Calculated properties

Q: What does HSE06 give for the GeIn2N4Zn (100) surface (I-42m) (7.1 Å film)?
A: The ionization potential is 6.30 eV.

Task: estimate the OFR2 result for the AuPd2 (001) surface (C2/c) (9.2 Å film) (remark: doubtful: it includes the strain energy of another functional's geometry).
Answer: surface energy 1.33 J/m2

Q: What does PBEsol give for the (010) surface of SrCuMnSe3 (P21/m) (7.8 Å film)?
A: The mean distance to the nearest neighbour is 2.465 Å, the distance between the film's outermost nuclei is 6.551 Å and the shortest distance between two atoms is 2.328 Å.

Task: estimate the r2SCAN+D3(BJ)-ATM result for S-site As in HgIn4P4S (R3m) (1 in 4) (remark: doubtful: the moment doesn't fit the electron count, so bands are partly filled on this k-mesh).
Answer: theoretical widest gap near the Fermi level 0.628 eV and theoretical gap between filled and empty levels 0.000 eV